DFT results

1. BiInNi2O6 [#146]: r2SCAN computed band gap 0.00 eV
2. RbAgBr2 [P-3m1]: PBE computed band gap 2.18 eV